Compound & System & Theory & Harmonic wavenumber (64-site cell, one k-point) [cm-1] \\
\hline
diamond-cubic germanium & C(Ge)-H(i), at the measured lattice, charge -1, C3v symmetry, local vibrational mode: the 3rd highest of 4, 2-fold degenerate & DFT (PBEsol) & 578 \\